Simulation summary

r²SCAN+U gives CdI2-type cobalt iodide a volume per atom of 33.4 Å^3/atom.

DFT-HSE06 predicts that Ba2Be2SnO6 (R-3m) has a volume per atom of 13.2 Å^3/atom.

r²SCAN+U predicts that F6FeSr (C2/m) has a net spin moment of 0.50 μB per atom.

r²SCAN+rVV10 gives KAuBr3 (C2/m) a volume per atom of 31.3 Å^3/atom.

DFT-PBE predicts that AsFe3 (Pm-3m) has a maximum local magnetic moment of 2.60 μ_B, a volume magnetization μ0M of 1.79 T, an abs(P(EF)) of 33 % and an energy of the lowest non-ferromagnetic order relative to the ferromagnetic state of 22 meV per magnetic atom.

r²SCAN+rVV10 predicts that ordered Cs0.5Rb0.5CrCl3 (Cc) has a maximum local magnetic moment of 3.37 μ_B, a volume magnetization μ0M of 0.00 T and an energy of the lowest non-ferromagnetic order relative to the ferromagnetic state of -58 meV per magnetic atom.

r²SCAN+rVV10 predicts that BiLiSe2 (R-3m) has a ΔHf of -0.83 eV/atom.

DFT-r2SCAN gives Fe2Ni (P-3m1) a net spin moment of 2.13 μB per atom.

r²SCAN+U predicts that Br4CrCs2 (I4/mmm) has a volume per atom of 44.0 Å^3/atom.

r²SCAN+U gives Cl6CoTl3 (R-3) a volume per atom of 27.4 Å^3/atom.

DFT-r2SCAN predicts that Mn5Na6Se8 (C2) (remark: the magnetic order is undecided) has a net spin moment of 0.26 μB per atom.

DFT-r2SCAN gives Co2FeInSe4 (I212121) a net spin moment of 0.00 μB per atom.

DFT-r2SCAN gives LaPd3Pt2 (Amm2) a volume per atom of 18.5 Å^3/atom.

DFT-r2SCAN predicts that H2NaPd2 (R-3m) has a H s component of N(EF) of 0.047 per eV per atom of any kind.

r²SCAN+rVV10, averaged at 300 K gives Cs2I5OTa (I4mm) an average hole effective mass of 1.23 m0.

r²SCAN linear response, Monte Carlo predicts that CoMnSi (P-62m) (transition: Curie) has a Curie temperature from linear response of 1131 K.

r²SCAN linear response gives orthorhombic La2CoO4 (Cmce) a magnon band width W_mag (linear-response method) of 64 meV, a linear-response Curie–Weiss temperature ΘCW of -246 K and a linear-response magnon speed of 27.5 km s⁻¹.

DFT-PBE predicts that VCr2Si6 (C222) has a crystal density of 4.90 g/cm³, a ΔE vs. competing phases of 19 meV atom⁻¹, an atomisation energy per atom of 4.94 eV/atom and an electronic DOS g(EF) of 0.47 per eV per atom.

DFT-r2SCAN gives ScW2Re2B5 (Cmcm) a volume per atom of 10.4 Å^3/atom.

r²SCAN+rVV10 predicts that CsI6KSn (P3) has a ΔHf of -0.98 eV/atom.

DFT-PBE predicts that PRbZn (P63/mmc) has a ΔHf of -0.44 eV/atom.

r²SCAN+rVV10 predicts that AgBiC2O6 (R-3) has a bulk modulus of 75 GPa.

DFT-r2SCAN predicts that La2Zn15Ga2 (R-3m) has a volume per atom of 16.4 Å^3/atom.

the RPA on formation and cohesion (on PBEsol's orbitals) gives molybdenum dinitride (P63/mmc) a RPA formation energy of -0.19 eV/atom and a cohesive energy E_coh from ACFDT-RPA of 5.54 eV/atom.

r²SCAN+U gives sodium cobalt oxide (Pna21) a maximum altermagnetic spin splitting of 0.13 eV, an average altermagnetic (AM) splitting of opposite-spin bands of 0.030 eV and an E(lowest non-altermagnetic order) − E(lowest altermagnetic order) of 38.2 meV per magnetic atom.

r²SCAN+rVV10 gives Bi2C4Ni (P21/m) a net spin moment of 0.00 μB per atom.

DFT-PBE predicts that EuSiO3 (Pm-3m) has a rigidity modulus of 122.8 GPa and an elastic modulus of 299 GPa.

DFT-r2SCAN predicts that CaMgSn (F-43m) has a ΔHf of -0.36 eV/atom.

r²SCAN+rVV10 gives chromium sulfide chloride (Pbcm) a volume per atom of 19.2 Å^3/atom.

DFT-r2SCAN predicts that Be2PSc2 (R-3m) has a crystal density of 3.02 g/cm³, an atomisation energy per atom of 4.51 eV/atom and an electronic DOS g(EF) of 0.414 per eV per atom.

r²SCAN+rVV10, harmonic gives Br6Cs2KSc (I4/m) a r2SCAN wavenumber of the lowest Γ-point optical phonon (negative when imaginary) of 20 cm⁻¹, a largest vibrational wavenumber at the Brillouin-zone centre (r2SCAN, LO shift omitted) of 247 cm⁻¹, a minimum r2SCAN phonon frequency at cell-doubling zone-boundary points (negative if imaginary) of -12 cm⁻¹, a largest imaginary phonon frequency (r2SCAN, given as negative, 0 if none) of -12 cm⁻¹ and an ω_max (r2SCAN) of 280 cm⁻¹.

r²SCAN+D4 gives Cl5NSi2 (P-1) a net spin moment of 0.00 μB per atom.